Simulation summary

When conduction electrons in Ca3GaAs3 (Pnma) is calculated with r2SCAN with spin–orbit coupling (remark: The undoped crystal's own electrons and holes change the coefficient by 10 μV/K or more up to 10¹⁸ per cm³ at 900 K, and the second set's often at heavier doping and lower temperature too. Those values hang on the gap, and on giving electrons and holes the same relaxation time. r2SCAN usually makes a gap too narrow. HSE06 gives these bands a gap of 0.95 eV), the Seebeck coefficient at 900 K (doping 1e+18 per cm³) is -375 μV/K, the Seebeck coefficient at 900 K (doping 1e+19 per cm³) is -394 μV/K, the Seebeck coefficient at 900 K (doping 1e+20 per cm³) is -206 μV/K and the Seebeck coefficient at 900 K (doping 1e+21 per cm³) is -51 μV/K.

We ran HSE06 with spin–orbit coupling on conduction electrons in Tl2PbZrS4 (C2/c) and found that its Seebeck coefficient at 900 K (doping 1e+18 per cm³) is -514 μV/K, its Seebeck coefficient at 900 K (doping 1e+19 per cm³) is -319 μV/K and its Seebeck coefficient at 900 K (doping 1e+20 per cm³) is -152 μV/K.

When hole transport in Ag2ZnSiTe4 (I-4) is calculated with r2SCAN with spin–orbit coupling (remark: The undoped crystal's own electrons and holes change the coefficient by 10 μV/K or more up to 10¹⁸ per cm³ at 900 K, and the second set's often at heavier doping and lower temperature too. Those values hang on the gap, and on giving electrons and holes the same relaxation time. r2SCAN usually makes a gap too narrow. HSE06 gives these bands a gap of 1.38 eV), the Seebeck coefficient at 900 K (doping 1e+18 per cm³) is 597 μV/K, the Seebeck coefficient at 900 K (doping 1e+19 per cm³) is 428 μV/K, the Seebeck coefficient at 900 K (doping 1e+20 per cm³) is 244 μV/K and the Seebeck coefficient at 900 K (doping 1e+21 per cm³) is 103 μV/K.

When electrons in Rb2S2 (P-62m) is calculated with HSE06 with spin–orbit coupling, the Seebeck coefficient at 900 K (doping 1e+18 per cm³) is -620 μV/K, the Seebeck coefficient at 900 K (doping 1e+19 per cm³) is -423 μV/K, the Seebeck coefficient at 900 K (doping 1e+20 per cm³) is -237 μV/K and the Seebeck coefficient at 900 K (doping 1e+21 per cm³) is -110 μV/K.

When conduction electrons in strontium scandate (Cmcm) is calculated with r2SCAN with spin–orbit coupling, the Seebeck coefficient at 900 K (doping 1e+18 per cm³) is -619 μV/K, the Seebeck coefficient at 900 K (doping 1e+19 per cm³) is -422 μV/K, the Seebeck coefficient at 900 K (doping 1e+20 per cm³) is -230 μV/K and the Seebeck coefficient at 900 K (doping 1e+21 per cm³) is -82 μV/K.

When conduction electrons in La4NiO8 (Cmmm) is calculated with r2SCAN+U with spin–orbit coupling (remark: The undoped crystal's own electrons and holes change the coefficient by 10 μV/K or more up to 10¹⁹ per cm³ at 900 K, and the second set's often at heavier doping and lower temperature too. Those values hang on the gap, and on giving electrons and holes the same relaxation time. HSE06 gives these bands a gap of 2.18 eV), the Seebeck coefficient at 900 K (doping 1e+18 per cm³) is -166 μV/K, the Seebeck coefficient at 900 K (doping 1e+19 per cm³) is -541 μV/K, the Seebeck coefficient at 900 K (doping 1e+20 per cm³) is -379 μV/K and the Seebeck coefficient at 900 K (doping 1e+21 per cm³) is -179 μV/K.

When conduction electrons in NASICON-type silver titanium phosphate is calculated with r2SCAN with spin–orbit coupling (remark: The electrons are so heavy that they may hop rather than move in bands, which the calculation assumes), the Seebeck coefficient at 900 K (doping 1e+18 per cm³) is -894 μV/K, the Seebeck coefficient at 900 K (doping 1e+19 per cm³) is -695 μV/K, the Seebeck coefficient at 900 K (doping 1e+20 per cm³) is -497 μV/K and the Seebeck coefficient at 900 K (doping 1e+21 per cm³) is -300 μV/K.

When hole transport in cobalt phosphoselenide (Pbca) is calculated with r2SCAN with spin–orbit coupling (remark: The undoped crystal's own electrons and holes change the coefficient by 10 μV/K or more up to 10¹⁹ per cm³ at 900 K, and the second set's often at heavier doping and lower temperature too. Those values hang on the gap, and on giving electrons and holes the same relaxation time. r2SCAN usually makes a gap too narrow. HSE06 gives these bands a gap of 1.45 eV), the Seebeck coefficient at 900 K (doping 1e+18 per cm³) is 206 μV/K, the Seebeck coefficient at 900 K (doping 1e+19 per cm³) is 483 μV/K, the Seebeck coefficient at 900 K (doping 1e+20 per cm³) is 316 μV/K and the Seebeck coefficient at 900 K (doping 1e+21 per cm³) is 142 μV/K.

We ran HSE06 with spin–orbit coupling on hole transport in elpasolite caesium lithium yttrium chloride and found that its Seebeck coefficient at 900 K (doping 1e+18 per cm³) is 828 μV/K, its Seebeck coefficient at 900 K (doping 1e+19 per cm³) is 630 μV/K, its Seebeck coefficient at 900 K (doping 1e+20 per cm³) is 431 μV/K and its Seebeck coefficient at 900 K (doping 1e+21 per cm³) is 234 μV/K.

When hole transport in lutetium oxide iodide (P4/nmm) is calculated with HSE06 with spin–orbit coupling, the Seebeck coefficient at 900 K (doping 1e+18 per cm³) is 786 μV/K, the Seebeck coefficient at 900 K (doping 1e+19 per cm³) is 587 μV/K, the Seebeck coefficient at 900 K (doping 1e+20 per cm³) is 390 μV/K and the Seebeck coefficient at 900 K (doping 1e+21 per cm³) is 195 μV/K.

When hole transport in Hg2(H4TeO6)(H6TeO6)·2H2O (P-1) is calculated with r2SCAN with spin–orbit coupling, the Seebeck coefficient at 900 K (doping 1e+18 per cm³) is 746 μV/K, the Seebeck coefficient at 900 K (doping 1e+19 per cm³) is 548 μV/K, the Seebeck coefficient at 900 K (doping 1e+20 per cm³) is 349 μV/K and the Seebeck coefficient at 900 K (doping 1e+21 per cm³) is 148 μV/K.

When electrons in Ba2PdO3 (Immm) is calculated with HSE06 with spin–orbit coupling, the Seebeck coefficient at 900 K (doping 1e+18 per cm³) is -681 μV/K, the Seebeck coefficient at 900 K (doping 1e+19 per cm³) is -483 μV/K, the Seebeck coefficient at 900 K (doping 1e+20 per cm³) is -288 μV/K and the Seebeck coefficient at 900 K (doping 1e+21 per cm³) is -112 μV/K.